Computed values

With DFT-PBEsol, we obtain for NiCuAl (space group I4mm) (remark: without LO-TO splitting) a highest zone-center phonon frequency of 314 cm⁻¹.

With MACE-MPA-0 (machine-learned potential), we obtain for Ga2Al2GeO8 (space group No. 12) (remark: without LO-TO splitting) a highest zone-center phonon frequency of 763 cm⁻¹.

With DFT (LDA), we obtain for TiSnSSe3 (space group No. 8) (remark: without LO-TO splitting) a highest zone-center phonon frequency of 325 cm⁻¹.

With DFT-PBEsol, we obtain for Sc3Al2N5 (space group No. 12) (remark: without LO-TO splitting) a highest zone-center phonon frequency of 677 cm⁻¹.

With PET-MAD-S 1.6 (machine-learned potential), we obtain for PtZnSn2 (space group No. 164) (remark: without LO-TO splitting) a highest zone-center phonon frequency of 217 cm⁻¹.

Calculations on V3Si4As2 (space group No. 21) with PET-MAD-S 1.6 (machine-learned potential) (remark: without LO-TO splitting) yield a highest zone-center phonon frequency of 440 cm⁻¹.

Calculations on CuInSSe (space group R3m) with PET-MAD-S 1.6 (machine-learned potential) (remark: without LO-TO splitting) yield a highest zone-center phonon frequency of 347 cm⁻¹.

Calculations on ThCo2Sn2 (space group No. 129) with DFT-PBEsol (remark: without LO-TO splitting) yield a highest zone-center phonon frequency of 272 cm⁻¹.